CoFe2O9Sr3 (C2/m) / r2SCAN+U / net spin moment 0.7 Bohr magnetons per atom
Cl2Fe5O18Te6 (P1) / r2SCAN+U+rVV10 / linear pressure coefficient of Eg 2.7 meV/GPa / theoretical ∂Eg/∂(ln V) -0.15 eV / theoretical rate of change of the minimum vertical gap with the natural logarithm of volume -0.09 eV / log-log slope of magnetic moment versus volume 0.03 / bulk modulus under hydrostatic loading 58.0 GPa
CuLaYZn (P4mm) / r2SCAN / partial DOS of La 5d states at EF per eV and La atom 1.17 / partial DOS of La 4f states at EF per eV and La atom 0.13 / partial DOS of Y 4d states at EF per eV and Y atom 0.88 / partial DOS of Cu 3d states at EF per eV and Cu atom 0.11 / partial DOS of Zn 3d states at EF per eV and Zn atom 0.015
BiSe5SnSr2 (Cmc21) / r2SCAN+rVV10 / shortest Sn–Se bond length 2.56 angstrom / shortest Bi–Se bond length 2.73 angstrom / shortest Sr–Se bond length 3.14 angstrom
CaLa2N4Np (Fmm2) / r2SCAN / cell volume per atom 17 Å^3/atom
O4PdSb (P2/c) / r2SCAN / electron effective mass mn* (density of states) 6.9 m_e / effective density of states for electrons at room temperature 4.6e+20 per cm³ / gap to the next-higher conduction band in the same spin channel 0.23 eV / effective hole mass 2.1 m_e / hole DOS mass mdh 3.7 m_e / effective DOS Nv (T = 300 K) 1.8e+20 per cm³
FIMn (P21/c) / r2SCAN+U+rVV10 / ΔHf -1.8 eV/atom
Ac2NpRb3S6 (C2/m) / r2SCAN+rVV10 / hole effective mass mh* at 4° from [100] 20 m_e / m*h,b 32 m_e